Computed values

1. cubic Yb$_4$SeS$_3$ in Pm$\bar{3}$m: PET-OMat-S (machine-learned potential) G$_{Hill}$ 34.17 GPa, Hill Young's modulus E$_H$ 90.53 GPa, highest Γ-point phonon frequency of the simulation cell 260.4 cm⁻¹, ΔH$_{mix}$ relative to YbSe (Fm$\bar{3}$m) and YbS (Fm$\bar{3}$m) 22.74 meV atom⁻¹, Poisson's ratio (Hill) 0.325, polycrystalline longitudinal sound velocity 3.860 km s⁻¹
2. monoclinic PdSeS in P2$_1$/c: PET-OMAD-S (machine-learned potential) G$_{Hill}$ 19.63 GPa, Hill Young's modulus E$_H$ 50.22 GPa, Poisson's ratio (Hill) 0.279, polycrystalline longitudinal sound velocity 3.270 km s⁻¹, aggregate shear-wave velocity V$_S$ 1.810 km s⁻¹, elastic Debye temperature θ$_D$ 220.8 K
3. monoclinic SnSi$_{11}$ in Cm: PET-OMAD-S (machine-learned potential) G$_{Hill}$ 43.87 GPa, Hill Young's modulus E$_H$ 111.6 GPa, Poisson's ratio (Hill) 0.272, calculated Vickers hardness (empirical relation) 6.624 GPa
4. trigonal MoTiC in P3m1: PET-OMAD-S (machine-learned potential) G$_{Hill}$ 70.42 GPa, Hill Young's modulus E$_H$ 190.0 GPa, stiffness matrix element C11 393.9 GPa, stiffness matrix element C12 115.2 GPa, stiffness matrix element C13 124.0 GPa, stiffness matrix element C33 370.8 GPa
5. Au8Pd4In3Bi in I4/mmm: PET-MAD-S 1.6 (machine-learned potential) G$_{Hill}$ 18.39 GPa, Hill Young's modulus E$_H$ 52.38 GPa, highest Γ-point phonon frequency of the simulation cell 146.9 cm⁻¹, ΔH$_{mix}$ relative to Au$_2$PdIn (P4/mmm) and Au$_2$PdBi (P4/mmm) 6.846 meV atom⁻¹
6. monoclinic AlIn$_2$ScN$_4$ in P2/m: MACE-MPA-0 (machine-learned potential) G$_{Hill}$ 106.4 GPa, Hill Young's modulus E$_H$ 269.2 GPa, Poisson's ratio (Hill) 0.265, polycrystalline longitudinal sound velocity 7.188 km s⁻¹, aggregate shear-wave velocity V$_S$ 4.065 km s⁻¹, elastic Debye temperature θ$_D$ 595.9 K
7. PtZnSn2 in P-3m1: PET-MAD-S 1.6 (machine-learned potential) G$_{Hill}$ 26.13 GPa, Hill Young's modulus E$_H$ 70.10 GPa, stiffness matrix element C11 100.0 GPa, stiffness matrix element C12 62.94 GPa, stiffness matrix element C13 44.00 GPa, stiffness matrix element C33 167.8 GPa
8. monoclinic AlGa$_3$In$_2$Y$_2$N$_8$ in Pm: PET-MAD-S 1.6+D3(BJ) (machine-learned potential) G$_{Hill}$ 54.94 GPa, Hill Young's modulus E$_H$ 146.6 GPa, highest Γ-point phonon frequency of the simulation cell 781.4 cm⁻¹, ΔH$_{mix}$ relative to In$_4$Ga$_3$AlN$_8$ (Pm) and Y$_4$Ga$_3$AlN$_8$ (Pm) 25.52 meV atom⁻¹, Poisson's ratio (Hill) 0.334, polycrystalline longitudinal sound velocity 6.230 km s⁻¹
9. FeCoB2 in Pmn21: MACE-MPA-0 (machine-learned potential) G$_{Hill}$ 156.3 GPa, Hill Young's modulus E$_H$ 390.8 GPa
10. monoclinic GaIn$_3$Se$_3$S in Pm: SevenNet-l3i5+D3(BJ) (machine-learned potential) G$_{Hill}$ 12.09 GPa, Hill Young's modulus E$_H$ 32.00 GPa, Poisson's ratio (Hill) 0.324
11. monoclinic Ni$_2$Fe$_3$ in C2/m: EAM (force field) G$_{Hill}$ 43.04 GPa, Hill Young's modulus E$_H$ 117.1 GPa, Poisson's ratio (Hill) 0.361, polycrystalline longitudinal sound velocity 4.873 km s⁻¹, aggregate shear-wave velocity V$_S$ 2.275 km s⁻¹, elastic Debye temperature θ$_D$ 339.0 K [measured: Fe0.60Ni0.40 (alloy, Fm-3m): shear modulus = 72 GPa (paramagnetic-state modulus)]
12. monoclinic Mo$_4$S$_3$Se$_2$Te$_3$ in Cm: PBE+D3(BJ) G$_{Hill}$ 38.26 GPa, Hill Young's modulus E$_H$ 92.59 GPa
13. hexagonal Nb$_3$TaN$_4$ in P$\bar{6}$m2: SevenNet-0 (machine-learned potential) G$_{Hill}$ 88.20 GPa, Hill Young's modulus E$_H$ 241.6 GPa, stiffness matrix element C11 373.3 GPa, stiffness matrix element C12 264.7 GPa, stiffness matrix element C13 261.1 GPa, stiffness matrix element C33 482.4 GPa
14. orthorhombic GaScN$_2$ in Pmn2$_1$: DFT (PBEsol) G$_{Hill}$ 57.01 GPa, Hill Young's modulus E$_H$ 152.6 GPa
15. rhombohedral SnGeSeTe in R3m: DFT (PBE) G$_{Hill}$ 21.64 GPa, Hill Young's modulus E$_H$ 53.23 GPa, stiffness matrix element C11 79.84 GPa, stiffness matrix element C12 19.80 GPa, stiffness matrix element C13 20.24 GPa
16. tetragonal Ga$_3$AlSr in I$\bar{4}$m2: PET-OMat-S (machine-learned potential) G$_{Hill}$ 17.40 GPa, Hill Young's modulus E$_H$ 46.79 GPa, highest Γ-point phonon frequency of the simulation cell 245.7 cm⁻¹, ΔH$_{mix}$ relative to SrAl$_4$ (I4/mmm) and SrGa$_4$ (I4/mmm) -13.10 meV atom⁻¹, Poisson's ratio (Hill) 0.345, polycrystalline longitudinal sound velocity 3.852 km s⁻¹